{"compound": "Cd₂SeTe", "space_group": "Cm", "method": "PBEsol", "electron effective mass [m0]": 0.05}
{"compound": "Cd4SSeTe2", "space_group": "P3m1", "method": "mBJ", "direction-averaged hole mass m_h (harmonic mean) [m0]": 0.410}
{"compound": "scandium indium aluminum nitride (Sc₃In₂Al₃N₈)", "space_group": "C2/m", "system": "33% unlike-species pairs, C2/m ordering", "method": "HSEsol", "calculated E_g^dir [eV]": 2.804}
{"compound": "cesium rubidium hafnium fluoride (CsRbHfF₆)", "space_group": "P3m1", "system": "ε = +3% along [11-20], all other strain components zero", "method": "MACE-MPA-0 (machine-learned potential)", "strain-induced change in total energy [meV atom⁻¹]": 1.603, "σ_uniaxial (tensile > 0) [GPa]": 0.809}
{"compound": "yttrium scandium gallium nitride (YSc₂Ga₂N₅)", "space_group": "Imm2", "system": "at the lattice parameters of YSc₂In₂N₅", "method": "LDA", "remark": "doubtful", "electron effective mass [m0]": 0.16}
{"compound": "TiPtNi2Si4", "space_group": "Pm", "method": "LDA", "shortest Pt–X distance (X in the first shell) [Å]": 2.453, "longest Pt–X distance (X = first-shell neighbor) [Å]": 3.056}
{"compound": "chromium palladium cobalt oxide (CrPd₃Co₂O₆)", "space_group": "C2/m", "system": "ε_biax = -0.75% in the (001) plane", "method": "PET-OMat-S (machine-learned potential)", "atomic volume [A^3/atom]": 10.8}
{"compound": "ruthenium vanadium tungsten oxide (RuV₂WO₁₀)", "space_group": "Pmn2₁", "system": "(001)-plane biaxial strain: +3%, cell clamped out of plane", "method": "r2SCAN", "average in-plane normal stress (+ tensile, − compressive) [GPa]": 5.730}
{"compound": "titanium nickel silicide (TiNiSi₂)", "space_group": "Pmn2₁", "system": "ε_biax = -0.8% in the (001) plane", "method": "PBEsol", "longest Ni–X distance (X = first-shell neighbor) [Å]": 2.553, "strain perpendicular to the (001) plane [%]": 0.553}
{"compound": "CdB₂HfO₆", "space_group": "R-3", "system": "under 1.5 GPa pressure", "method": "PBEsol", "volume strain ε_V [%]": -1.073}
{"compound": "GeCd₃Zn₂O₆", "space_group": "P3m1", "method": "PBE", "density [g/cm³]": 5.862, "average nearest-neighbor distance ⟨d_NN⟩ [Å]": 2.061, "cell parameter a [Å]": 3.562, "length of lattice vector c [Å]": 32.83, "mean Ge-site bond distance (CN = 4) [Å]": 2.026}
{"compound": "sodium indium sulfide (Na₅InS₄)", "space_group": "P2₁/m", "system": "ε_biax = +1.5% in the (010) plane", "method": "PBEsol", "direction-averaged hole mass m_h (harmonic mean) [m0]": 0.650, "strain-induced change in total energy [meV atom⁻¹]": 0.825, "average in-plane normal stress (+ tensile, − compressive) [GPa]": 0.522}
{"compound": "AlWCo₄ intermetallic", "space_group": "F-43m", "method": "PET-OMat-S (machine-learned potential)", "remark": "without LO-TO splitting", "highest phonon wavenumber at q = 0 (without LO–TO splitting) [cm-1]": 419}
{"compound": "Ni₆GaAl intermetallic", "space_group": "P4/mmm", "system": "ε_biax = +3% in the (001) plane", "method": "PBE", "mean density of states in a window of roughly ±0.2 eV centred on E_F [states/eV per atom]": 1.032, "spin polarisation of the electronic states near the Fermi level [%]": -26.08, "largest atomic spin magnetic moment [Bohr magnetons]": 0.180}
{"compound": "NbMoRu₆ intermetallic", "space_group": "P4/mmm", "system": "ε_biax = +2% in the (001) plane", "method": "PET-OMat-S (machine-learned potential)", "atomic volume [A^3/atom]": 14.8}
{"compound": "magnesium cadmium zinc sulfide (Mg₃Cd₃Zn₂S₈)", "space_group": "C2/m", "system": "under 1.5 GPa pressure", "method": "PET-OMat-S (machine-learned potential)", "atomic volume [A^3/atom]": 18.4}
{"compound": "Fe₃CoNi₈ intermetallic", "space_group": "P2/m", "system": "uniaxial strain ε = +2.25% along [001]", "method": "LDA", "net magnetic moment μ [μ_B/atom]": 1.29}
{"compound": "Sn₃GeO₈", "space_group": "Pmmm", "method": "PBE", "density [g/cm³]": 6.457, "average nearest-neighbor distance ⟨d_NN⟩ [Å]": 2.023}
{"compound": "PbSn₄SeTe₄", "space_group": "I4mm", "method": "HSE06", "remark": "doubtful: the step to a band edge, which was taken from another method's bands, may not hold here", "calculated band gap [eV]": 0.40}
{"compound": "barium titanium vanadium oxide (BaTiV₂O₈)", "space_group": "I-4m2", "method": "SevenNet-l3i5 (machine-learned potential)", "wavenumber of the lowest-lying optical phonon at the Brillouin zone centre (negative if imaginary) [cm-1]": -248.7}
{"compound": "TiSiO₄ (titanium orthosilicate)", "space_group": "P2", "system": "uniaxial strain ε = +1.6% along [010]", "method": "PBEsol", "strain-induced change in total energy [meV atom⁻¹]": 0.192, "σ_uniaxial (tensile > 0) [GPa]": 0.574}
{"compound": "TaRuCoAl intermetallic", "space_group": "P4mm", "method": "PBEsol", "remark": "without LO-TO splitting", "highest phonon wavenumber at q = 0 (without LO–TO splitting) [cm-1]": 374}
{"compound": "Si₃C₂Ge", "space_group": "P3m1", "system": "under 1.5 GPa pressure", "method": "MS2", "mean density of states in a window of roughly ±0.4 eV centred on E_F [states/eV per atom]": 0.223}
{"compound": "MgVAsO6", "space_group": "Cm", "system": "at 3 GPa", "method": "PET-OMAD-S (machine-learned potential)", "atomic volume [A^3/atom]": 10.5}